Simulation summary

crystal	space group	case	theory	result
ordered K$_{0.8}$Na$_{0.2}$Cl(001) surface	I4/m, No. 87	9.2 Å slab	DFT-PBEsol	avg. NN distance r$_{NN}$ 2.956 Å; vertical distance between the film's topmost and bottommost nuclei 6.184 Å; shortest nearest-neighbor distance 2.838 Å
3R-WS2	R3m	sheet, 3 layers	PBE+D3(BJ)	avg. NN distance r$_{NN}$ 2.409 Å; vertical height h between the lowest and highest atoms 15.27 Å; average interlayer spacing 6.059 Å
monoclinic WP$_{2}$(100) surface	-	11.2 Å slab	DFT-PBE	avg. NN distance r$_{NN}$ 2.424 Å; vertical distance between the film's topmost and bottommost nuclei 9.525 Å; shortest nearest-neighbor distance 2.253 Å
beta-InSe	P63/mmc	sheet, 2 layers	PBE+D3(BJ)	avg. NN distance r$_{NN}$ 2.655 Å; vertical height h between the lowest and highest atoms 13.77 Å; average interlayer spacing 8.391 Å
TaNb$_{2}$CN$_{2}$(001) surface	Immm, No. 71	14.0 Å slab	DFT (LDA)	avg. NN distance r$_{NN}$ 2.136 Å; vertical distance between the film's topmost and bottommost nuclei 12.32 Å; shortest nearest-neighbor distance 2.063 Å
Mg$_{2}$ZnO$_{3}$(10$\bar{1}$0) surface	P$\bar{3}$m1, No. 164	10.4 Å slab	DFT-PBEsol	avg. NN distance r$_{NN}$ 1.991 Å; vertical distance between the film's topmost and bottommost nuclei 9.457 Å; shortest nearest-neighbor distance 1.872 Å
CoNiSi(100) surface	Pnma, No. 62	9.8 Å slab	DFT-PBEsol	avg. NN distance r$_{NN}$ 2.277 Å; vertical distance between the film's topmost and bottommost nuclei 8.987 Å; shortest nearest-neighbor distance 2.235 Å
InGaAlAs$_{3}$(010) surface	Imm2, No. 44	4.2 Å slab	DFT-PBE	avg. NN distance r$_{NN}$ 2.466 Å; vertical distance between the film's topmost and bottommost nuclei 3.160 Å; shortest nearest-neighbor distance 2.420 Å
MgCuO2	Pmn21	(100) surface, 6.6 Å film	DFT-PBEsol	avg. NN distance r$_{NN}$ 1.837 Å; vertical distance between the film's topmost and bottommost nuclei 6.064 Å; shortest nearest-neighbor distance 1.792 Å
ordered Ga$_{0.4}$Al$_{0.6}$P(010) surface	Cm, No. 8	7.7 Å slab	DFT-r2SCAN	avg. NN distance r$_{NN}$ 2.328 Å; vertical distance between the film's topmost and bottommost nuclei 6.197 Å; shortest nearest-neighbor distance 2.314 Å
NbCoPb(110) surface	F$\bar{4}$3m, No. 216	8.5 Å slab	DFT-PBEsol	avg. NN distance r$_{NN}$ 2.443 Å; vertical distance between the film's topmost and bottommost nuclei 7.031 Å; shortest nearest-neighbor distance 2.319 Å
rocksalt TiN(001) surface	Fm$\bar{3}$m, No. 225	12.6 Å slab	DFT-PBEsol	avg. NN distance r$_{NN}$ 2.056 Å; vertical distance between the film's topmost and bottommost nuclei 10.62 Å; shortest nearest-neighbor distance 1.966 Å
Si$_{3}$N$_{4}$	-	(0001) slab, around 7 angstroms thick, outermost nitrogen swapped out for antimony	DFT (LDA)	avg. NN distance r$_{NN}$ 1.786 Å; vertical height h between the lowest and highest atoms 8.542 Å; minimum distance d$_{min}$ from a substitution site to any atom in the rest of the slab 2.887 Å
ordered PbS$_{0.5}$Se$_{0.5}$(11$\bar{2}$0) surface	R$\bar{3}$m, No. 166	4.2 Å slab	DFT-PBEsol	avg. NN distance r$_{NN}$ 2.725 Å; vertical distance between the film's topmost and bottommost nuclei 1.993 Å; shortest nearest-neighbor distance 2.693 Å
ilmenite-type NaNbO$_{3}$(10$\bar{1}$1) surface	R$\bar{3}$, No. 148	4.5 Å slab	DFT-PBE	avg. NN distance r$_{NN}$ 1.939 Å; vertical distance between the film's topmost and bottommost nuclei 3.892 Å; shortest nearest-neighbor distance 1.777 Å
InAl2N3	P3m1	(11-20) surface, 8.1 Å film	DFT-PBE	avg. NN distance r$_{NN}$ 1.900 Å; vertical distance between the film's topmost and bottommost nuclei 7.140 Å; shortest nearest-neighbor distance 1.788 Å